According to PBEsol on HSE06 geometries, a lanthanum-for-zirconium substitution neighboring an oxygen-site vacancy in monoclinic ZrO2 (charge 0, spin 1/2, on the O site with 3 Zr at a mean 2.09 Å, about C1 symmetry, nucleus: O with 4 Zr at 2.16 to 2.31 Å, 5.65 Å from the atom with the most spin) has a Fermi contact hyperfine coupling a_iso of ¹⁷O of -18.8 MHz, an electron–nuclear dipolar coupling constant T for ¹⁷O (A∥ = A_iso + 2T) of -1.89 MHz, a quadrupolar coupling constant χ of oxygen-17 of -0.90 MHz and a Voronoi atomic spin population ρ of 0.016 electrons.